Formula; Symmetry; Theory; Result
monoclinic Np₂Pa₂S₇; Cm, monoclinic; r2SCAN meta-GGA; "average atomic basin volume of protactinium from Bader analysis 19.1 Å³; average atomic basin volume of neptunium from Bader analysis 20.2 Å³; average atomic basin volume of sulfur from Bader analysis 23.5 Å³"
tetragonal InPt₄Ba₂As₃; P4̄m2, tetragonal; r2SCAN meta-GGA; "principal EFG component V_zz at the Ba site 2.10 ×10²¹ V/m²; barium electric field gradient (EFG) asymmetry parameter 0.97; size of the Ba NMR quadrupolar coupling C_Q 12.0 MHz; highest ν_NQR(Ba) 6.86 MHz; principal EFG component V_zz at the In site -5.30 ×10²¹ V/m²; indium electric field gradient (EFG) asymmetry parameter 0.00"